First-principles data

Task: estimate the r2SCAN+rVV10 with HSE06 band edges result for the point defect H_i in AgInP2Se6 [P-31c, trigonal].
Answer: transition level above valence band (+1/-1) 0.91 eV and transition level below conduction band (+1/-1) 0.54 eV

Q: What does r2SCAN+rVV10 with HSE06 band edges give for the point defect Si_Al in ordered CuAlTe1.5Se0.5 [C2, monoclinic]?
A: The transition level above valence band (+1/0) is 1.32 eV, the transition level below conduction band (+1/0) is 0.72 eV, the transition level above valence band (0/-1) is 1.32 eV and the transition level below conduction band (0/-1) is 0.72 eV.

Task: estimate the DD-RSH-CAM result for N vacancy in InAlN2 [Pmc21] (site 2a at 0 0.19 0.59) (remark: further charges may be stable).
Answer: transition level above valence band (+3/+1) 0.73 eV, transition level below conduction band (+3/+1) 2.16 eV, transition level above valence band (+1/0) 2.86 eV and transition level below conduction band (+1/0) 0.03 eV

Task: estimate the r2SCAN+rVV10 with HSE06 band edges result for the point defect V_Cd in ordered Cd0.8Zn0.2Te [R3m, rhombohedral] (position 3a, x/a = 0, y/b = 0, z/c = 0.4) (remark: further charges may be stable).
Answer: transition level above valence band (-1/-2) 0.71 eV and transition level below conduction band (-1/-2) 0.86 eV